DFT results

Within SevenNet-0 (machine-learned potential), orthorhombic ordered Mg0.5Zn0.5F2 (Cmmm, no. 65) is found to have a bulk elastic modulus of 93 GPa.
Within PET-OMAD-S (machine-learned potential), monoclinic ordered Sn0.5Si2Ge0.5C2 (Cm, no. 8) is found to have a bulk elastic modulus of 158 GPa.
Ti4CN3 (Pm-3m) was studied in r²SCAN+rVV10, where its bulk elastic modulus equals 295 GPa.
monoclinic ordered Sn0.5Si0.5O2 (P2, no. 3) was studied in MACE-MPA-0 (machine-learned potential), where its bulk elastic modulus equals 27 GPa.
Within PET-MAD-S 1.6+D3(BJ) (machine-learned potential), BiSb3Se2Te4 (R3m) is found to have a bulk elastic modulus of 34 GPa.
tetragonal rubidium tantalum oxide (Rb3TaO8) (I-42m, no. 121) was studied in DFT (LDA), where its bulk elastic modulus equals 43 GPa.
Within MACE-MPA-0+D3(BJ) (machine-learned potential), Y2Sc2InN5 (I4mm) is found to have a bulk elastic modulus of 180 GPa.
cubic iridium rhodium zinc germanide (IrRhZnGe) (F-43m, no. 216) was studied in PET-OMat-S (machine-learned potential), where its bulk elastic modulus equals 192 GPa.